La2MnIr2 (Immm) by DFT-r2SCAN => N(E_F) with SOC 0.68 per eV per atom, E_coh (SOC) 5.39 eV/atom
Y₃SnTe₂ (C2/c) by r2SCAN+rVV10 => N(E_F) with SOC 0.32 per eV per atom
Li6Pt2Cu (R-3m) by DFT-r2SCAN => N(E_F) with SOC 0.26 per eV per atom, E_coh (SOC) 3.00 eV/atom
KBeCrTe₃ (Cmcm) by r2SCAN+rVV10 => N(E_F) with SOC 0.15 per eV per atom
UFe2Ni (P4/mmm) by DFT-r2SCAN => N(E_F) with SOC 0.82 per eV per atom
Mg₂AgAu₂ (P4/mbm) by DFT-r2SCAN => N(E_F) with SOC 0.31 per eV per atom
Au₈Zn₃In₂ (Cmmm) by DFT-r2SCAN => N(E_F) with SOC 0.36 per eV per atom
V2AuGa (P4/nmm) by DFT-r2SCAN => N(E_F) with SOC 0.77 per eV per atom